Calculated properties

Q: What does r2SCAN+U give for potassium chromium fluoride (K3Cr4F12) in Pmm2?
A: The mass density is 3.36 g/cm3.

Q: What does r2SCAN+U give for chromium titanium oxide (CrTi2O5) in Cmmm?
A: The mass density is 3.72 g/cm3 and the formation energy with respect to competing phases is 105 meV atom⁻¹.

Task: estimate the r2SCAN+rVV10 result for cesium arsenide (Cs3As7) in P2_1/m (no spin).
Answer: mass density 4.11 g/cm3 and E_coh per atom 2.85 eV atom⁻¹

Task: estimate the r2SCAN+rVV10 result for lithium bismuth gold selenide (LiBi2AuSe4) in C2/c.
Answer: mass density 7.68 g/cm3, formation energy with respect to competing phases 40 meV atom⁻¹ and E_coh per atom 3.19 eV atom⁻¹

Q: What does r2SCAN give for AgAlSiS4 in I-4?
A: The mass density is 3.23 g/cm3, the formation energy with respect to competing phases is 10 meV atom⁻¹ and the E_coh per atom is 4.11 eV atom⁻¹.

Q: What does r2SCAN give for LiBPO4F in P2_1?
A: The mass density is 2.52 g/cm3, the formation energy with respect to competing phases is 26 meV atom⁻¹ and the E_coh per atom is 5.55 eV atom⁻¹.

Q: What does r2SCAN give for lithium silver lutetium chloride (Li2AgLuCl6) in C2/m?
A: The mass density is 3.66 g/cm3, the formation energy with respect to competing phases is 9 meV atom⁻¹ and the E_coh per atom is 3.79 eV atom⁻¹.

Q: What does r2SCAN+rVV10 give for NbNS4 in P-1?
A: The mass density is 2.76 g/cm3 and the E_coh per atom is 4.59 eV atom⁻¹.